monoclinic Mg3 Se5 Te1 Zn3 in C2/m by DFT (PBEsol) → volume per atom 20.1 Å3/atom
cubic Al1 Fe1 Mn1 V1 in F-43m by DFT (r2SCAN) (remark: doubtful) → heat of formation -0.27 eV per atom
tetragonal Al1 Mo2 Ta1 W2 in I4/mmm by PET-OMat-S (machine-learned potential) → volume per atom 16.1 Å3/atom
trigonal As2 Te1 in P-3m1 by DFT-LDA → volume per atom 24.3 Å3/atom